First-principles data

Crystal; Symmetry; Case; Method; Remark; Result
PdS2; P-3m1; -; optB88-vdW; doubtful: it includes the strain energy of another functional's geometry; energy relative to the Pbca phase 68.15 meV per atom
CuI; -; nanosheet; DFT-r2SCAN; -; E_vac − E_CBM 2.34 eV
Ba2TiSnO6; P4/mmm, no. 123; -; DFT-r2SCAN; -; average volume per atom 13.5 Å³/atom
PtHf; P4/mmm, no. 123; -; PW91; -; D(E) averaged from about 0.4 eV below to about 0.4 eV above EF 0.879 states/eV per atom